Computed values

GaAs, +4.5% biaxial strain in the (001) plane, other dimensions held | DFT (PBEsol) | strain energy Es 39.01 meV per atom | average of the two in-plane principal stresses (tension taken as positive) 5.691 GPa
wurtzite ZnS, +1.5% biaxial strain in the (0001) plane | DFT-LDA | strain energy Es 4.388 meV per atom | average of the two in-plane principal stresses (tension taken as positive) 2.452 GPa
NiYSb (F-43m), +3% uniaxial strain along [001] | PET-OMat-S (machine-learned potential) | strain energy Es 9.632 meV per atom | longitudinal stress in uniaxial tension (+) or compression (−) 4.594 GPa
α-quartz SiO2 (P3121), -1.2% biaxial strain in the (0001) plane | PET-OMAD-S (machine-learned potential) | strain energy Es 0.954 meV per atom | average of the two in-plane principal stresses (tension taken as positive) -0.987 GPa
SiGe (P-3m1), +1.2% uniaxial strain along [0001] | MACE-MPA-0 (machine-learned potential) | strain energy Es 1.715 meV per atom | longitudinal stress in uniaxial tension (+) or compression (−) 2.081 GPa
TiSiC2 (R3m), +2% biaxial strain in the (0001) plane | DFT (r2SCAN) | strain energy Es 11.38 meV per atom | average of the two in-plane principal stresses (tension taken as positive) 7.675 GPa
antifluorite Li2Te, -1.2% uniaxial strain along [111] | PET-MAD-S 1.6 (machine-learned potential) | strain energy Es 0.443 meV per atom | longitudinal stress in uniaxial tension (+) or compression (−) -0.563 GPa
wurtzite ZnTe (P63mc), -1.2% biaxial strain in the (0001) plane | AM05 | strain energy Es 2.730 meV per atom
InNaO2 (R-3m), -0.5% uniaxial strain along [0001] | PET-OMat-S (machine-learned potential) | strain energy Es 0.122 meV per atom | longitudinal stress in uniaxial tension (+) or compression (−) -0.603 GPa
La2O2Se (P-3m1), +1.5% uniaxial strain along [0001] | PET-MAD-S 1.6 (machine-learned potential) | strain energy Es 1.397 meV per atom | longitudinal stress in uniaxial tension (+) or compression (−) 1.389 GPa
Ruddlesden-Popper Ba2SnO4 (I4/mmm), +0.8% uniaxial strain along [001] | optB88-vdW | strain energy Es 0.504 meV per atom | longitudinal stress in uniaxial tension (+) or compression (−) 1.157 GPa
rock-salt CaS, +1% uniaxial strain along [001] | MACE-MPA-0+D3(BJ) (machine-learned potential) | strain energy Es 0.906 meV per atom | longitudinal stress in uniaxial tension (+) or compression (−) 1.261 GPa
ZnGeN2 (R-3m), -3.6% biaxial strain in the (0001) plane, other dimensions held | DFT (PBEsol) | strain energy Es 48.91 meV per atom | average of the two in-plane principal stresses (tension taken as positive) -24.63 GPa
2H-SiC, +1% biaxial strain in the (0001) plane | r2SCAN+D4 | strain energy Es 3.837 meV per atom | average of the two in-plane principal stresses (tension taken as positive) 6.144 GPa
tetragonal TiPbO3 (P4mm), -0.8% biaxial strain in the (001) plane | PBE+U (remark: doubtful: it relaxed to a cell whose proportions differ from the given one's by over 8%) | strain energy Es 1.326 meV per atom | average of the two in-plane principal stresses (tension taken as positive) -1.794 GPa
Mg2Si (Fm-3m), +1% biaxial strain in the (110) plane | PET-OMAD-S (machine-learned potential) | strain energy Es 1.551 meV per atom | average of the two in-plane principal stresses (tension taken as positive) 1.169 GPa
NaSbF6 (Fm-3m), -1.5% uniaxial strain along [111] | DFT-LDA | strain energy Es 0.149 meV per atom | longitudinal stress in uniaxial tension (+) or compression (−) -0.156 GPa
beta-BeO, +2.25% shear strain between [100] and [001] | PBEsol+D3(BJ) | strain energy Es 1.457 meV per atom | shearing stress (τ) 2.950 GPa
B6P (R-3m), -1.2% biaxial strain in the (0001) plane | DFT (r2SCAN) | strain energy Es 5.056 meV per atom | average of the two in-plane principal stresses (tension taken as positive) -7.010 GPa
antifluorite K2Te, +1% biaxial strain in the (001) plane | PET-MAD-S 1.6 (machine-learned potential) | strain energy Es 0.699 meV per atom | average of the two in-plane principal stresses (tension taken as positive) 0.258 GPa
hexagonal La2O2S (P-3m1), +3% biaxial strain in the (0001) plane | PET-OMAD-S+D3(BJ) (machine-learned potential) | strain energy Es 18.93 meV per atom | average of the two in-plane principal stresses (tension taken as positive) 5.308 GPa
InNaSe2 (R-3m), +2.4% biaxial strain in the (0001) plane | DFT (PBE) | strain energy Es 8.097 meV per atom | average of the two in-plane principal stresses (tension taken as positive) 2.059 GPa
InBN2 (P-4m2), +1% biaxial strain in the (001) plane, other dimensions held | DFT (PBE) | strain energy Es 2.750 meV per atom | average of the two in-plane principal stresses (tension taken as positive) 4.171 GPa
tetragonal BaO2 (I4/mmm), +3% shear strain between [110] and [001] | DFT (PBEsol) | strain energy Es 1.324 meV per atom | shearing stress (τ) 0.875 GPa
W, +2% biaxial strain in the (111) plane, other dimensions held | GFN1-xTB (tight binding) | strain energy Es 26.22 meV per atom | average of the two in-plane principal stresses (tension taken as positive) 11.28 GPa
ordered Mg0.5Zn0.5Se (R-3m), -3.6% uniaxial strain along [0001] | DFT (PBE) | strain energy Es 8.847 meV per atom | longitudinal stress in uniaxial tension (+) or compression (−) -3.821 GPa
InP, -1.2% uniaxial strain along [110] | Vashishta (force field) | strain energy Es 0.962 meV per atom | longitudinal stress in uniaxial tension (+) or compression (−) -1.016 GPa
ZnSe, -1.5% biaxial strain in the (001) plane | PET-MAD-S 1.6 (machine-learned potential) | strain energy Es 2.532 meV per atom | average of the two in-plane principal stresses (tension taken as positive) -1.242 GPa
Mg3NF3 (Pm-3m), +2.4% biaxial strain in the (111) plane, other dimensions held | DFT-LDA | strain energy Es 10.46 meV per atom | average of the two in-plane principal stresses (tension taken as positive) 6.724 GPa
half-Heusler CoTiSb, +2.4% biaxial strain in the (001) plane, other dimensions held | WC | strain energy Es 19.70 meV per atom | average of the two in-plane principal stresses (tension taken as positive) 7.991 GPa
Mo (Im-3m), +2% uniaxial strain along [111] | PET-MAD-S 1.6 (machine-learned potential) | strain energy Es 4.603 meV per atom | longitudinal stress in uniaxial tension (+) or compression (−) 4.620 GPa
BN (F-43m), +3% uniaxial strain along [110] | PET-OMat-S (machine-learned potential) | strain energy Es 12.67 meV per atom | longitudinal stress in uniaxial tension (+) or compression (−) 22.95 GPa